Simulation summary

| Crystal | Case | Functional | min. Si-N bond distance [angstrom] | Longest Si-N bond distance [angstrom] |
|---|---|---|---|---|
| β-Si3N4(0001) with 6.0 Si-H and 6.0 NH per nm² | surface Si atom (bonded to 4 N; 1.6 Å below the surface's top heavy atom; one of 9 alike) | r²SCAN+rVV10 | 1.72 | 1.74 |